Calculated properties

Crystal & Case & Theory & Remark & Result \\
\hline
zinc(II) oxide & Zn-site Ru (Ru$_\text{Zn}$), ground-state configuration in each charge state & HSEsol & not checked against measurements & relaxation volume in charge state +1 with the Fermi level at the valence band maximum 7.8 Å^3; charge-state +1 relaxation volume, Fermi level pinned to the conduction band edge 10.1 Å^3; dE_f/dε_∥ ((001) biaxial strain, tension positive, charge state +1, E$_F$ = E$_{VBM}$) -92 meV/%; ∂E$_{form}$/∂ε for [100] uniaxial loading with free lateral relaxation, tensile strain positive, charge +1, Fermi energy at the VBM -25 meV/% \\
OH-terminated amorphous HfO$_2$ (6.7 OH nm⁻²) & reaction O-H* + HfCp2Cl2 → O-Hf(C5H5)2Cl* + HCl (HfCp2Cl2 = dichlorobis(cyclopentadienyl)hafnium) at a full inhibitor layer of aniline (bound by aniline + OH* → C6H6N* + H2O; 4.2 per nm²), less one molecule per cell,, cell footprint 1.19 nm² & optB88-vdW//r2SCAN+rVV10 & not checked against measurements; a surface atom is drawn up, over an unknown barrier; one patch of a glass that a learned potential made & reaction energy from the separated reactants to the separated products 1.20 eV \\